[DFT (r2SCAN)] MgZn7SSe7 in Cm, neutral Se vacancy (site 5 of 5), 32-atom cell, from the pure elements: formation energy = 3.91 eV
[DFT (r2SCAN)] Sc2Au3In in P-3m1, neutral Au_In, relative to the pure elements, supercell of 36 atoms: formation energy = 0.25 eV
[hybrid DFT (HSE06)] PdAuAg6 in P-6m2, neutral Au_Ag (site 1 of 2), relative to the pure elements, supercell of 24 atoms (remark: doubtful: it includes the strain energy of another functional's geometry): formation energy = -0.11 eV
[MACE-MPA-0 (machine-learned potential)] La2AsTe in R-3m, neutral H_i, relative to the pure elements, supercell of 28 atoms: formation energy = -0.21 eV
[r2SCAN+rVV10] Fe3PtNi4 in R-3m, neutral V_Ni (next to 6 Fe and 6 Ni), relative to the pure elements, supercell of 32 atoms (remark: doubtful: it includes the strain energy of another functional's geometry): formation energy = 2.06 eV
[PET-OMAD-S (machine-learned potential)] Ba2La4As3N2 in I4/mmm, neutral V_As (8-fold site), relative to the pure elements, supercell of 33 atoms: formation energy = 3.70 eV
[DFT (PBEsol)] InPb2I5 in Fmmm, neutral I_i, relative to the pure elements, supercell of 32 atoms: formation energy = 1.69 eV
[r2SCAN+D3(BJ)] Hf3S3Se2Te in P3m1, neutral Se_Te, relative to the pure elements, supercell of 36 atoms: formation energy = -0.92 eV
[SCAN+rVV10] MgZn6O7 in Imm2, neutral Zn vacancy (site 1 of 3), 28-atom cell, from the pure elements (remark: doubtful: it includes the strain energy of another functional's geometry): formation energy = 6.18 eV
[vdW-DF-cx] Li2PbGeSe4 in I-42m, neutral Ge_Li, relative to the pure elements, supercell of 32 atoms (remark: doubtful: it includes the strain energy of another functional's geometry): formation energy = 2.89 eV
[DFT (r2SCAN)] Cd4SeTe3 in Pm, neutral Cd_Te (site 4 of 6), relative to the pure elements, supercell of 32 atoms: formation energy = 2.95 eV
[PET-OMat-S (machine-learned potential)] NaBeP in P6_3/mmc, neutral Na_Be, relative to the pure elements, supercell of 54 atoms: formation energy = 2.36 eV
[MACE-MPA-0 (machine-learned potential)] HgSnSe in Cmme, neutral V_Sn, relative to the pure elements, supercell of 24 atoms (remark: doubtful: it includes the strain energy of another functional's geometry): formation energy = 0.71 eV
[DFT (r2SCAN)] Mg3Pd4Al in I4/mmm, neutral Pd vacancy, 32-atom cell, from the pure elements: formation energy = 1.72 eV
[MACE-MPA-0+D3(BJ) (machine-learned potential)] Hf4ZrSSe9 in P3m1, neutral Zr_Hf (site 3 of 4), relative to the pure elements, supercell of 45 atoms: formation energy = 0.07 eV
[hybrid DFT (HSE06)] Cu4Ga3AlSe8 in P1, neutral Al_Cu (site 4 of 4), relative to the pure elements, supercell of 32 atoms (remark: doubtful: it includes the strain energy of another functional's geometry): formation energy = 2.68 eV
[DFT (PBEsol)] MgRh4Ge6 in I-42m, neutral V_Rh, relative to the pure elements, supercell of 33 atoms: formation energy = 2.54 eV
[PET-OMAD-S (machine-learned potential)] BaRhCu2 in R3m, neutral V_Ba, relative to the pure elements, supercell of 32 atoms: formation energy = 2.82 eV
[DFT (r2SCAN)] HfPd9Bi2 in P4/mmm, neutral Pd vacancy (site 2 of 4), 24-atom cell, from the pure elements: formation energy = 0.53 eV
[OFR2] CrFeCo2 in P4/mmm, neutral V_Fe, relative to the pure elements, supercell of 32 atoms (remark: doubtful: it includes the strain energy of another functional's geometry): formation energy = 3.54 eV
[DFT (LDA)] TiNi2CuAl2 in Amm2, neutral V_Al (next to 4 Al, 2 Cu, 6 Ni and 2 Ti), relative to the pure elements, supercell of 24 atoms (remark: doubtful: it includes the strain energy of another functional's geometry): formation energy = 2.21 eV
[DFT (r2SCAN)] Fe15Co in Pm-3m, neutral He interstitial, 32-atom cell, Fe-rich: formation energy = 4.24 eV
[DFT (PBEsol)] Sc3NbO in Pm-3m, neutral V_O, relative to the pure elements, supercell of 40 atoms: formation energy = 6.13 eV
[DFT (PBEsol)] RbLi2YCl6 in R-3, neutral V_Cl, relative to the pure elements, supercell of 40 atoms: formation energy = 4.50 eV